| Compound | Case | Method | Remark | Result |
|---|---|---|---|---|
| hydrogen-passivated Si0.5Ge0.5(100)-2×1 surface with a single H bonded to every dimer atom | etch step H2O2(g) → H2O (near the surface, with no covalent bond to it) + O (on the site's neighbour Ge and a further Ge), with the surface's Ge-Ge parted (the first reaction of H2O2 near the Si-Ge back bond of (*Ge)(*GeH)(*Si)SiH), near the site: one Ge that starts bonded to Si at 2.40, Ge at 2.43, Ge at 2.45 and Ge at 2.45 Å, 1.22 nm² cell | rev-vdW-DF2//r²SCAN+rVV10 | r2SCAN+rVV10 missed its lab check on barriers; another bond may react more easily; one random arrangement of the alloy | E_act (adsorbed reactants → TS) 0.55 eV; TS energy relative to isolated reactants 0.25 eV; overall forward barrier (maximum energy rise between any two states in reaction order) 0.55 eV |
| amorphous SiO2 with 4.1 OH per nm² | reaction O-H* + O-Sn(iPr)(NMe2)2* → (O)2Sn(iPr)(NMe2)* + HNMe2 (later ligand exchange; following O-H* + Sn(iPr)(NMe2)3 → O-Sn(iPr)(NMe2)2* + HNMe2; the grafted Sn is bonded to one O of the surface), 1.45 nm² cell | HSE06-D3(BJ)//r²SCAN+rVV10 with a CCSD(T) cluster correction | r2SCAN+rVV10 missed its lab check on barriers; may be largely strain; one patch of a glass that a learned potential made | activation energy E_a 0.26 eV; E_a,rev (from adsorbed products) 0.48 eV; overall barrier E_b (biggest climb from any state to a downstream state, up to and including desorption) 0.74 eV |
| β-ZrF4(100) with one extra ZrF4 unit | ligand transfer F* + HI → I* + HF, which hands I to the added Zr atom (originally bonded to 6 F), cell area 1.54 nm² | ωB97M-V//r²SCAN+rVV10 | r2SCAN+rVV10 missed its lab check on barriers | E(TS) − E(adsorbed state) 0.50 eV; transition state energy with respect to the separated reactants 0.20 eV; E_a,rev (from the adsorbed products) 0.28 eV; largest cumulative energy rise from any state to a later one on the reaction and desorption pathway 0.75 eV |
| unpassivated InP(110) surface | etch step *PH2 + *PH → *P + PH3(g) (PH3 forming from PH2 and a neighbouring PH; once the site has reacted with 3 HCl), cell area 1.47 nm² | rev-vdW-DF2//r²SCAN+rVV10 | not checked against measurements; a higher saddle may lie on the way; the initial surface may have a lower form; the reference surface relaxed to a lower form; the saddle covers only a later part of the step | activation energy from the initial state 0.50 eV |
| bare Ge(100), with buckled dimers (p(2×2)) | reaction AlMe2* → AlMe* + Me* (further dissociation; following AlMe3 → AlMe2* + Me*; the grafted Al is bonded to two Ge of the surface), 1.28 nm² cell | rev-vdW-DF2//r²SCAN+rVV10 | not checked against measurements | barrier height 0.73 eV; activation energy of the reverse reaction 0.83 eV |
| amorphous Y2O3 | reaction Y-O + NH3 → Y-NH2 + H-O of one molecule with one Y-O bond, at one 2.16 Å bond picked as typical, with the attacked Y bonded to 6 O, and the leaving O to 4 Y at angles of 87°, 100° and 105° to the bond | r²SCAN on r²SCAN+rVV10 geometries | barely checked against measurements; a learned potential made the glass; other bonds change too; probably about 0.2 eV too low, to judge by coupled cluster on molecules; the search is unsure in glasses with a metal; next to no barrier is left with zero-point energy; the attacked bond doesn't fully break | E_a (from the molecule's lowest state next to the bond) 0.05 eV |
| otherwise clean (11-20)-oriented GaN surface | reaction NH3(g) + C2H5* → NH2* + C2H6(g) (exchange with a surface group; the molecule's H atom bonds to the surface group's C atom, and the rest of the molecule stays on the surface) at a surface Ga atom, co-adsorbed H on an adjacent N, slab supercell with 1.14 nm² surface area per side | RPBE//r²SCAN+rVV10 | not checked against measurements; the barrier may be largely the molecule's release from another site | barrier height referenced to the adsorbed state 1.95 eV; E_TS relative to separated reactants 0.73 eV; activation energy of the reverse reaction starting from the adsorbed products 0.38 eV |
| β-Si3N4(0001) surface with 6.0 NH2/nm² and 6.0 NH/nm² | reaction N-H* + SiHCl3 → N-SiHCl2* + HCl (first ligand exchange), surface supercell of 1.50 nm² | HSE06-D3(BJ)//r²SCAN+rVV10 | r2SCAN+rVV10 missed its lab check on barriers; a lower path may exist | barrier height referenced to the adsorbed state 0.32 eV; max(E_j − E_i) over all states i and later states j of the reaction path, including the desorbed state 0.63 eV |